Ge3Si (I-42d), (110) surface, 4.0 Å film, hydrogen-capped by DFT (PBEsol) -> ionisation energy 4.9 eV
hexagonal Au5Cu (P-62m, no. 189), neutral O at an interstitial site, 36-atom simulation cell by HSEsol (remark: doubtful) -> N(E) within ~0.4 eV of EF 0.277 states/eV per atom